{"compound": "Cl/Si(100)-(2×1) (1 ML, one Cl per dimer atom)", "system": "surface Si atom (bonded to Cl and 2 Si, and to F of the adsorbate; 1.7 Å below the adsorbate-free surface's top heavy atom; one of 2 alike) beside reacted F2 (split into 2 × F (on Si)), coverage = 0.85/nm2", "method": "PBEsol ΔSCF on r2SCAN+rVV10 geometries", "remark": "other products may be lower", "E_B(Si 2p3/2) (adsorbate-free surface E_vac = 0, calibrated to one experimental line) [eV]": 106.76, "Si 2p3/2 BE shift from the substrate signal [eV]": 1.75}